With RPBE-D3//r²SCAN+rVV10, we obtain for GaMe3 adsorbed on hydroxylated bixbyite In2O3(111), with 3.4 bridging OH per nm² (coverage 0.56 per nm², intact) (remark: not checked against measurements; at best metastable, as a reacted form is lower in r2SCAN+rVV10) an adsorbate binding energy Eb (more negative = stronger binding) of -1.01 eV.

Calculations on cyclo[CH2CH2CH2CHCH] adsorbed on Si-terminated PtSi(011) (axes b < a < c) with rev-vdW-DF2 (remark: this method missed its lab check) yield an adsorption energy ΔE_ads (exothermic negative) of -1.84 eV and a ΔE_form (ref. CH4(g) and H2(g)) of 2.97 eV.

Calculations on atomic H adsorbed on AlN(10-10), with one F on each top Al and one H on each top N (coverage 1.08 per nm²) with ωB97M-V//r²SCAN+rVV10 (remark: not checked against measurements) yield an adsorbate binding energy Eb (more negative = stronger binding) of 0.01 eV and an energy of adsorption from half an isolated H2 molecule of 2.37 eV.

With ωB97M-V//r²SCAN+rVV10, we obtain for SiMe3(NHSiMe3) adsorbed on diamond(100)-(2×1), with one H on each dimer atom (adsorbed without dissociation, 0.99/nm²) (remark: not checked against measurements) an adsorbate binding energy Eb (more negative = stronger binding) of -0.69 eV.

With r²SCAN+rVV10, we obtain for AlMe2(OiPr) adsorbed on α-quartz SiO2(0001) with 9.7 geminal silanols per nm² (adsorbed without dissociation, 0.70/nm²) (remark: this method missed its lab check; counts from the monomer, though the vapour can be largely dimers) an adsorbate binding energy Eb (more negative = stronger binding) of -1.57 eV.

Calculations on NH3 on CH2CHCH2-precovered Rh(111) (2.0 CH2CHCH2/nm²) (surface cell area 1.01 nm²) with r²SCAN+rVV10//rev-vdW-DF2 (remark: the same calculation in rev-vdW-DF2 missed its lab check on clean surfaces; the slab's lower magnetic state isn't used) yield an adsorption energy ΔE_ads (exothermic negative) of -1.02 eV and a change in adsorption energy relative to the clean surface (positive = weaker binding) of 0.24 eV.

With rev-vdW-DF2//r²SCAN+rVV10, we obtain for SiMe4 adsorbed on Ge(100)-(2×1), with one H on each dimer atom (adsorbed without dissociation, 0.78/nm²) (remark: not checked against measurements) an adsorbate binding energy Eb (more negative = stronger binding) of -0.27 eV.

With r²SCAN+rVV10, we obtain for ClF3 adsorbed on the clean α-Al2O3(0001) surface (adsorbed without dissociation, 0.73/nm²) (remark: not checked against measurements; at best metastable, as a reacted form is lower in r2SCAN+rVV10) an adsorbate binding energy Eb (more negative = stronger binding) of -1.26 eV.

With RPBE//rev-vdW-DF2, we obtain for Mo(PhEt)2 adsorbed on Mo(110) precovered with 4.6 H per nm² (1.75 nm² cell, PhEt: ethylbenzene) (remark: the same calculation in rev-vdW-DF2 missed its lab check on clean surfaces) an adsorption energy ΔE_ads (exothermic negative) of 0.50 eV and a change in adsorption energy relative to the clean surface (positive = weaker binding) of 0.28 eV.

With RPBE-D3//r²SCAN+rVV10, we obtain for SiMe3Cl adsorbed on β-Si3N4(0001) with 6.0 OH and 6.0 NH per nm² (coverage 0.67 per nm², intact) (remark: not checked against measurements; the surface is metastable, as it has a lower form) an adsorbate binding energy Eb (more negative = stronger binding) of -0.41 eV.

With optB88-vdW//rev-vdW-DF2, we obtain for atomic I adsorbed on Si-terminated CoSi2(111) precovered with 7.2 I per nm² (surface cell area 1.12 nm²) (remark: the same calculation in rev-vdW-DF2 missed its lab check on clean surfaces) an adsorption energy ΔE_ads (exothermic negative) of -1.91 eV and a change in adsorption energy relative to the clean surface (positive = weaker binding) of 0.55 eV.

Calculations on atomic F adsorbed on the clean TiN(100) surface (0.86/nm² coverage) with vdW-DF2 (remark: the same calculation in r2SCAN+rVV10 missed its lab check) yield an adsorbate binding energy Eb (more negative = stronger binding) of -5.49 eV and an energy of adsorption from half an isolated F2 molecule of -4.57 eV.